We ran r²SCAN+SOC on hexagonal MoW2TaN4(11-20) surface [P-6m2] (d_slab = 5.7 Å) and found that its N(E) within ~0.2 eV of E_F is 0.451 states/eV per atom.
When a sheet of HfZrS2Te2 [Cm] (1 layer) is calculated with rVV10, the N(E) within ~0.2 eV of E_F is 0.157 states/eV per atom.
We ran PBEsol on tetragonal Al4Ag(101) surface [I4/mmm] (d_slab = 8.5 Å) (remark: doubtful) and found that its N(E) within ~0.2 eV of E_F is 0.382 states/eV per atom.
When the (100) surface of TiTa2Nb2 [C2/m] (13.4 Å film) is calculated with SG4, the N(E) within ~0.2 eV of E_F is 1.370 states/eV per atom.
We ran HSE06 on the (001) surface of Ba4PdAu [C2/c] (9.5 Å film) and found that its N(E) within ~0.2 eV of E_F is 0.783 states/eV per atom.
We ran HSE06 on a (110) film of FePd2Zn (about 8 Å thick) and found that its N(E) within ~0.2 eV of E_F is 0.260 states/eV per atom, its spin polarization P close to the Fermi level is -47.57 % and its maximum site-projected spin moment is 3.509 μ_B.
We ran PBEsol on diyttrium carbide electride [R-3m] (remark: doubtful: the average over energy may be far from the value at the Fermi level itself, and can even change the other way) and found that its N(E) within ~0.2 eV of E_F is 0.930 states/eV per atom.
We ran PBEsol on orthorhombic Mo3Nb2Ta [Cmm2] and found that its N(E) within ~0.2 eV of E_F is 0.661 states/eV per atom, its arithmetic mean of the Voigt and Reuss shear moduli is 80.09 GPa, its E_VRH is 215.5 GPa, its isotropic Poisson ratio (VRH) is 0.345, its polycrystalline P-wave velocity is 5.531 km s⁻¹ and its v_t (polycrystal) is 2.687 km s⁻¹.
When orthorhombic Pt5Rh2Fe2(010) surface [Fmmm] (d_slab = 11.4 Å) is calculated with BEEF-vdW, the N(E) within ~0.2 eV of E_F is 1.098 states/eV per atom, the spin polarization P close to the Fermi level is -18.54 % and the maximum site-projected spin moment is 3.156 μ_B.
When tetragonal Zn2Cu2Ca(100) surface [I4/mmm] (d_slab = 8.2 Å) is calculated with HSE06, the N(E) within ~0.2 eV of E_F is 0.349 states/eV per atom.
We ran HSEsol on tetragonal Zn5AgSc4 [P4/mmm] and found that its N(E) within ~0.2 eV of E_F is 0.435 states/eV per atom.
We ran HSE06 on tetragonal Rh2TaMg(110) surface [P4/mmm] (d_slab = 8.6 Å) and found that its N(E) within ~0.2 eV of E_F is 0.451 states/eV per atom.
When hexagonal AlCuTi [P-6m2] is calculated with r2SCAN, the N(E) within ~0.2 eV of E_F is 0.705 states/eV per atom and the Fermi velocity averaged over the Fermi surface is 3.270 10⁵ m/s.
When tetragonal Ga2Rh3V(110) surface [P4/mmm] (d_slab = 8.0 Å) is calculated with r2SCAN, the N(E) within ~0.2 eV of E_F is 0.616 states/eV per atom.
We ran r2SCAN on the (100) surface of SrMnGe [P4/nmm] (7.9 Å film) and found that its N(E) within ~0.2 eV of E_F is 0.546 states/eV per atom, its spin polarization P close to the Fermi level is 18.21 % and its maximum site-projected spin moment is 3.170 μ_B.
We ran HSE06 on tetragonal Ag4BaAs2(001) surface [P4_2/mnm] (d_slab = 8.6 Å) and found that its N(E) within ~0.2 eV of E_F is 0.191 states/eV per atom.
When tetragonal MoBa2O4 [I4/mmm] is calculated with PBEsol, the N(E) within ~0.2 eV of E_F is 0.402 states/eV per atom.
When monoclinic InCuY4(010) surface [P2_1/m] (d_slab = 13.9 Å) is calculated with SCAN+rVV10, the N(E) within ~0.2 eV of E_F is 1.096 states/eV per atom.
We ran r²SCAN+rVV10 on a sheet of WReS2Se2 [Cm] (2 layers) and found that its N(E) within ~0.2 eV of E_F is 0.450 states/eV per atom.
We ran r2SCAN on the (001) surface of MnFe2 [Fmmm] (17.9 Å film) and found that its N(E) within ~0.2 eV of E_F is 0.879 states/eV per atom, its spin polarization P close to the Fermi level is 31.68 % and its maximum site-projected spin moment is 2.620 μ_B.
We ran r2SCAN on orthorhombic Sn3PdPt2La2Ca [Amm2] and found that its N(E) within ~0.2 eV of E_F is 0.372 states/eV per atom.
We ran HSE06 on the (010) surface of Ag5BiTe6 [C2/m] (12.4 Å film) and found that its N(E) within ~0.2 eV of E_F is 0.531 states/eV per atom.
When the (010) surface of Y3RhPd2InSn2 [Amm2] (6.6 Å film) is calculated with r2SCAN (remark: doubtful), the N(E) within ~0.2 eV of E_F is 0.461 states/eV per atom.
When tetragonal Ga5YLa4 [P4/mmm] is calculated with PBEsol, the N(E) within ~0.2 eV of E_F is 0.584 states/eV per atom.